SrLaSe<sub>2</sub> (R-3m) was studied in r2SCAN+rVV10, where its quadrupole coupling size (La) equals 1.38 MHz, its highest NQR line (La) equals 0.295 MHz, its field gradient Vzz (Se) equals 0.15 ×10²¹ V/m² and its field gradient's asymmetry (Se) equals 0.00.
Within r2SCAN+rVV10, AlAsBr<sub>6</sub> (C2/m) is found to have a quadrupole coupling size (As) of 130 MHz and a highest NQR line (As) of 71.4 MHz.
Within r2SCAN+rVV10, C<sub>10</sub>H<sub>12</sub>Cu<sub>2</sub>N<sub>10</sub>O<sub>2</sub> (P2<sub>1</sub>/c) is found to have a quadrupole coupling size (O) of 6.71 MHz and a highest NQR line (O) of 1.93 MHz.
Within r2SCAN+U, KSr2PuO5 (Immm) is found to have a quadrupole coupling size (Sr) of 45.1 MHz and a highest NQR line (Sr) of 7.33 MHz.
Within r2SCAN+rVV10, Cs2ThCl8 (C2/m) is found to have a quadrupole coupling size (Th) of 1296 MHz and a highest NQR line (Th) of 364 MHz.
Within r2SCAN meta-GGA, HfCu<sub>2</sub>Al<sub>5</sub> (I4/mmm) is found to have a quadrupole coupling size (Cu) of 5.06 MHz and a highest NQR line (Cu) of 2.53 MHz.
Ba<sub>2</sub>CuGa<sub>3</sub>Sn<sub>4</sub> (P-4m2) was studied in r2SCAN meta-GGA, where its quadrupole coupling size (Cu) equals 7.05 MHz and its highest NQR line (Cu) equals 3.52 MHz.
V<sub>2</sub>Rh<sub>3</sub>In (P4/mmm) was studied in r2SCAN meta-GGA, where its quadrupole coupling size (In) equals 105 MHz and its highest NQR line (In) equals 17.6 MHz.
Rb2KInBr4 (P2/m) was studied in r2SCAN+rVV10, where its quadrupole coupling size (In) equals 8.73 MHz and its highest NQR line (In) equals 1.37 MHz.
Within r2SCAN meta-GGA, Sc<sub>3</sub>Ge<sub>2</sub>S (Immm) is found to have a quadrupole coupling size (S) of 0.836 MHz and a highest NQR line (S) of 0.450 MHz.
Ca<sub>2</sub>ScInO<sub>5</sub> (Cmc2<sub>1</sub>) was studied in r2SCAN meta-GGA, where its quadrupole coupling size (In) equals 145 MHz and its highest NQR line (In) equals 23.5 MHz.
Cs<sub>2</sub>NaLiSe<sub>2</sub> (Ibam) was studied in r2SCAN+rVV10, where its quadrupole coupling size (Na) equals 1.96 MHz, its highest NQR line (Na) equals 1.03 MHz, its field gradient Vzz (Li) equals 0.053 ×10²¹ V/m², its field gradient's asymmetry (Li) equals 0.77, its quadrupole coupling size (Li) equals 0.051 MHz and its highest NQR line (Li) equals 0.028 MHz.
C<sub>3</sub>H<sub>3</sub>F<sub>3</sub>NNaO<sub>3</sub>S (Pnma) was studied in r2SCAN+rVV10, where its quadrupole coupling size (N) equals 3.44 MHz, its highest NQR line (N) equals 2.63 MHz, its field gradient Vzz (S) equals 2.65 ×10²¹ V/m², its field gradient's asymmetry (S) equals 0.06, its quadrupole coupling size (S) equals 4.45 MHz and its highest NQR line (S) equals 2.23 MHz.
Within r2SCAN+rVV10, C<sub>10</sub>H<sub>6</sub>Br<sub>2</sub>Cl<sub>2</sub>CuF<sub>2</sub>N<sub>2</sub> (P2<sub>1</sub>/c) is found to have a quadrupole coupling size (N) of 2.74 MHz, a highest NQR line (N) of 2.18 MHz, a field gradient Vzz (Br) of 77.1 ×10²¹ V/m², a field gradient's asymmetry (Br) of 0.08, a quadrupole coupling size (Br) of 576 MHz and a highest NQR line (Br) of 288 MHz.
Within r2SCAN meta-GGA, Mn<sub>4</sub>GaGeC<sub>2</sub> (P-6m2) is found to have a quadrupole coupling size (Ge) of 69.9 MHz, a highest NQR line (Ge) of 11.6 MHz, a field gradient Vzz (C) of 0.59 ×10²¹ V/m² and a field gradient's asymmetry (C) of 0.00.
Na<sub>2</sub>Zn(CO<sub>3</sub>)<sub>2</sub> (R-3) was studied in r2SCAN meta-GGA, where its quadrupole coupling size (Zn) equals 0.055 MHz, its highest NQR line (Zn) equals 0.016 MHz, its field gradient Vzz (C) equals 3.07 ×10²¹ V/m², its field gradient's asymmetry (C) equals 0.00, its field gradient Vzz (O) equals -12.9 ×10²¹ V/m² and its field gradient's asymmetry (O) equals 0.99.
Within r2SCAN meta-GGA, Pd<sub>6</sub>Ga<sub>2</sub>Sb (P-62m) is found to have a quadrupole coupling size (Sb) of 142 MHz and a highest NQR line (Sb) of 42.5 MHz.
Within r2SCAN+rVV10, Ba<sub>3</sub>MnThS<sub>6</sub> (R-3c) is found to have a quadrupole coupling size (Mn) of 4.86 MHz, a highest NQR line (Mn) of 1.46 MHz, a field gradient Vzz (Th) of -47.9 ×10²¹ V/m², a field gradient's asymmetry (Th) of 0.00, a quadrupole coupling size (Th) of 3599 MHz and a highest NQR line (Th) of 1080 MHz.
Within r2SCAN meta-GGA, BaCa<sub>6</sub>O(AsO<sub>4</sub>)<sub>4</sub> (R-3m) is found to have a quadrupole coupling size (Ca) of 2.87 MHz and a highest NQR line (Ca) of 0.612 MHz.
Within r2SCAN+U, LiCaCoF<sub>6</sub> (C2/c) is found to have a quadrupole coupling size (Ca) of 1.18 MHz, a highest NQR line (Ca) of 0.250 MHz, a field gradient Vzz (Co) of 24.1 ×10²¹ V/m², a field gradient's asymmetry (Co) of 0.09, a quadrupole coupling size (Co) of 245 MHz and a highest NQR line (Co) of 52.4 MHz.
Within r2SCAN+U, CoInTeO<sub>6</sub> (P312) is found to have a quadrupole coupling size (In) of 51.0 MHz, a highest NQR line (In) of 8.50 MHz, a field gradient Vzz (Te) of 4.41 ×10²¹ V/m², a field gradient's asymmetry (Te) of 0.00, a field gradient Vzz (O) of -12.4 ×10²¹ V/m² and a field gradient's asymmetry (O) of 0.51.
KPbInCl6 (P-31c) was studied in r2SCAN+rVV10, where its quadrupole coupling size (Cl) equals 19.4 MHz and its highest NQR line (Cl) equals 10.6 MHz.
C17H15IO2S (P-1) was studied in r2SCAN+rVV10, where its quadrupole coupling size (I) equals 1778 MHz and its highest NQR line (I) equals 533 MHz.
Within r2SCAN+U, Rb<sub>4</sub>CuCo<sub>2</sub>O<sub>7</sub> (P-1) is found to have a quadrupole coupling size (Co) of 73.7 MHz and a highest NQR line (Co) of 15.7 MHz.
Within r2SCAN meta-GGA, MoCuP<sub>2</sub> (P6<sub>3</sub>/mmc) is found to have a quadrupole coupling size (Cu) of 12.7 MHz, a highest NQR line (Cu) of 6.33 MHz, a field gradient Vzz (P) of 1.17 ×10²¹ V/m² and a field gradient's asymmetry (P) of 0.00.
Within r2SCAN+U, RbCr(C<sub>2</sub>O<sub>4</sub>)<sub>2</sub>·2H<sub>2</sub>O (C2/m) is found to have a quadrupole coupling size (Cr) of 8.88 MHz, a highest NQR line (Cr) of 4.44 MHz, a field gradient Vzz (H) of 3.00 ×10²¹ V/m², a field gradient's asymmetry (H) of 0.15, a quadrupole coupling size (H) of 0.207 MHz and a highest NQR line (H) of 0.163 MHz.
Within r2SCAN meta-GGA, Sc2RuGa3 (R-3m) is found to have a quadrupole coupling size (Ru) of 41.9 MHz, a highest NQR line (Ru) of 12.6 MHz, a field gradient Vzz (Ga) of -8.27 ×10²¹ V/m², a field gradient's asymmetry (Ga) of 0.23, a quadrupole coupling size (Ga) of 34.2 MHz and a highest NQR line (Ga) of 17.3 MHz.
CaNi<sub>2</sub>Cu<sub>3</sub> (P6/mmm) was studied in r2SCAN meta-GGA, where its quadrupole coupling size (Ni) equals 3.89 MHz, its highest NQR line (Ni) equals 1.95 MHz, its field gradient Vzz (Cu) equals 4.35 ×10²¹ V/m², its field gradient's asymmetry (Cu) equals 0.70, its quadrupole coupling size (Cu) equals 23.2 MHz and its highest NQR line (Cu) equals 12.5 MHz.
Within r2SCAN meta-GGA, Hf<sub>2</sub>Ni<sub>3</sub>Zn<sub>2</sub> (R-3m) is found to have a quadrupole coupling size (Zn) of 12.8 MHz and a highest NQR line (Zn) of 3.85 MHz.
BaCaYSbO<sub>6</sub> (F-43m) was studied in r2SCAN meta-GGA, where its quadrupole coupling size (O) equals 3.34 MHz and its highest NQR line (O) equals 0.961 MHz.
Zr<sub>2</sub>AlSi<sub>2</sub> (C2/c) was studied in r2SCAN meta-GGA, where its quadrupole coupling size (Al) equals 2.45 MHz, its highest NQR line (Al) equals 0.733 MHz, its field gradient Vzz (Si) equals 3.00 ×10²¹ V/m² and its field gradient's asymmetry (Si) equals 0.80.
Aurivillius-phase La<sub>2</sub>Bi<sub>2</sub>Ti<sub>3</sub>O<sub>12</sub> was studied in r2SCAN meta-GGA, where its quadrupole coupling size (Bi) equals 258 MHz and its highest NQR line (Bi) equals 43.0 MHz.